{"formula": "RuAl (CsCl prototype), Σ5 (310)[001] symmetric tilt GB, Mn on Ru site", "case": "solute concentration at the boundary of 1 atom/0.84 nm²", "xc": "RPBE", "remark": "not checked against measurements; the host has moments that may be an artifact", "Rice-Wang change in the work of separation per solute atom (negative if embrittling) (solute at its most stable site on either fracture surface) [eV]": -0.80}
{"formula": "bare Ru(0001) slab", "case": "Si atom (in ClSi; bonded to Cl, and to 3 Ru of the surface) of reacted SiH3Cl (split into ClSi (on Ru) and 3 × H (on Ru)), adsorption density 0.99 nm⁻²", "xc": "RPBE ΔSCF on r2SCAN+rVV10 geometries", "remark": "its lab check passed, but had no case like this; other products may be lower", "core-level Si 2p3/2 binding energy (from the Fermi level, calibrated to one measured line) [eV]": 99.79}
{"formula": "W72Si18N10 in the amorphous state", "case": "from a melt-quench simulation", "xc": "PBEsol", "remark": "a learned potential made the glass", "density [g/cm³]": 16.0}
{"formula": "amorphous In-Ga-O with In:Ga = 3:1", "case": "O atom (neighbours Ga at 1.85 Å (which has 4 O), In at 2.19 Å (5 O), In at 2.21 Å (6 O), In at 2.34 Å (5 O)), defect-free, melt-quenched sample 3, broadened by 1 eV, energy scale aligned to the experimental peak of ZnO", "xc": "r2SCAN with half a core hole", "remark": "such values missed their lab check; a learned potential made the glass", "onset of the O K-edge absorption (where the cross-section reaches 0.25 Mb) [eV]": 532.04, "centroid of the O K-edge absorption (over 528 to 548 eV) [eV]": 538.65, "peak energy of the O K-edge absorption (1st of 4 peaks) [eV]": 534.2, "peak energy of the O K-edge absorption (2nd of 4 peaks) [eV]": 536.5, "peak energy of the O K-edge absorption (3rd of 4 peaks) [eV]": 538.3, "peak energy of the O K-edge absorption (4th of 4 peaks) [eV]": 540.5}